Simulation summary

optB88-vdW predicts that rutile NbO2 [P42/mnm] has a DOS within ~0.2 eV of EF of 0.485 states/eV per atom.
PBEsol gives InYN₂ [P3m1, trigonal] a bulk modulus K of 172 GPa.